{"formula": "bare w-ZnO(10-10)", "case": "surface O atom (bonded to Zn, and to Si of the adsorbate; 0.6 Å above the adsorbate-free surface's top heavy atom) beside the adsorbed product of the step SiCl3* → SiCl2* + Cl* (earlier: Si2Cl6 dissociates at its bond to SiCl3; SiCl3 = trichlorosilyl), 0.75 nm⁻² coverage", "xc": "PBEsol ΔSCF on r2SCAN+rVV10 geometries", "remark": "its lab check passed, but had no case like this; the product may have lower forms", "O 1s binding energy (referenced to the vacuum level of the adsorbate-free surface, calibrated to one measured line) [eV]": 535.96, "ΔEB(O 1s) relative to the substrate line [eV]": 0.35}
{"formula": "F dopant at the O site of amorphous In-Ga-O with cation ratio In:Ga = 1:1", "case": "O site with bonds to Ga (1.84, 1.84 Å) and In (2.18 Å) before defect formation, εF at the CBM, μ = ½E(F2) and ½E(O2)", "xc": "HSE06 (relaxed in HSE06)", "remark": "a learned potential made the glass; not checked against measurements; one site in one model; includes a lasting rearrangement of the glass", "energy required to form the defect in charge state +1 [eV]": -0.35}
{"formula": "substitutional N on an O site with added F near the amorphous SiO2/amorphous InGaZnO4 interface", "case": "z = 6.5 Å into amorphous InGaZnO4, with z = 0 at interface 1", "xc": "HSE06", "remark": "one site in one model", "net spin magnetic moment in charge state +4 [μ_B]": 0.00}
{"formula": "ordered Hf0.5Zr0.5O2", "sg": "Pc", "case": "defect pair of gallium on the hafnium site and a vacancy on the oxygen sublattice (Ga_Hf–V_O), O site, 2 Hf + 1 Zr neighbours at a mean 2.11 Å, net moment 0 μB at charge -1 and 1 μB at charge -2", "xc": "HISS", "remark": "such values missed their lab check", "Franck–Condon shift dFC in charge state -1, from the geometry of charge state -2 [eV]": 0.97, "dimensionless Huang–Rhys coupling constant S for the defect relaxing in charge state -1 from its charge -2 geometry": 33, "effective phonon frequency ħΩ for charge state -1 in the -1/-2 configuration coordinate diagram [meV]": 24, "Franck–Condon shift dFC in charge state -2, from the geometry of charge state -1 [eV]": 0.95, "dimensionless Huang–Rhys coupling constant S for the defect relaxing in charge state -2 from its charge -1 geometry": 39, "effective phonon frequency ħΩ for charge state -2 in the -1/-2 configuration coordinate diagram [meV]": 19}
{"formula": "gaseous SiMe2Et", "case": "name: ethyldimethylsilicon", "xc": "G0W0@ωB97X-D3(BJ)//ωB97X-D3(BJ)", "remark": "not checked against measurements", "negative of the energy of occupied level 7 relative to vacuum, counted from the highest, degenerate levels grouped [eV]": 14.2, "negative of the energy of occupied level 8 relative to vacuum, counted from the highest, degenerate levels grouped [eV]": 14.5, "negative of the energy of occupied level 9 relative to vacuum, counted from the highest, degenerate levels grouped [eV]": 15.3, "negative of the energy of occupied level 10 relative to vacuum, counted from the highest, degenerate levels grouped [eV]": 15.5, "negative of the energy of occupied level 11 relative to vacuum, counted from the highest, degenerate levels grouped [eV]": 15.9, "negative of the energy of occupied level 12 relative to vacuum, counted from the highest, degenerate levels grouped [eV]": 20.3}
{"formula": "second transition state of Ga-O bond breaking during aqueous etching of Ga2O3 with H2SO4 (modeled by the Ga(OH)2(H2O)-OGa(OH)2(H2O) cluster)", "case": "3 further explicit waters, etchant at 1 mol/L, its parts already together, a path on which the metal first binds the new group; at this point: Ga-O breaks and H transfer", "xc": "ωB97M-V/SMD//B3LYP-D4", "WBI(Ga–O_leaving)": 0.06, "q_IAO(central Ga) [e]": 1.33, "IAO-derived partial atomic charge on the O being displaced [e]": -0.91}
{"formula": "substrate-free HfO2 film 8 cation layers thick, cut parallel to the (011) plane of the non-polar Pbcn crystal", "case": "indexed with a = 4.9 Å, b = 5.7 Å, c = 5.2 Å, coverage of 2 H2O per 38 Å² on each surface", "xc": "one-shot HSE06 on r2SCAN+rVV10 orbitals and geometries", "remark": "not checked against measurements; sensitive to the arrangement of H; the k-mesh can miss a band edge", "ionization potential (IP) at the face with the higher vacuum level [eV]": 8.29, "ionization potential (IP) at the face with the lower vacuum level [eV]": 8.26, "electron affinity of the surface with the higher vacuum level [eV]": 1.67, "electron affinity (EA) on the lower-vacuum-level side [eV]": 1.63, "computed electronic band gap (counting any surface states) [eV]": 6.63}
{"formula": "[Mn(C2O4)(H2O)4] = [Mn(C2O4)(OH)(H2O)3]⁻ + H⁺ in aqueous solution", "case": "ligand, in any protonation state: oxalate", "xc": "r2SCAN-D4/SMD//B3LYP-D4 with no outer waters and a literature proton hydration energy", "remark": "the same calculation in ωB97M-V/SMD missed its lab check; the method's mean absolute error on like measurements is 4.0 log units", "−log Ka at 25 °C": 12.5}